GGA-PBEsol gives the band of the Si-O stretch of OH bonded to Ru and Si (mixed with the bend of CH bonded to two C and Ru; one mode per cell) at the reacting site after the step O-H* + RuCp2 → O-Ru(C5H5)* + CpH on α-cristobalite SiO2(101) with a single-silanol density of 4.9 nm⁻² (supercell cross-section 1.6 nm²) (remark: not checked against measurements; the product may have lower forms; rough, from few k-points) an IR intensity per cell summed over both in-plane directions of 92 km/mol.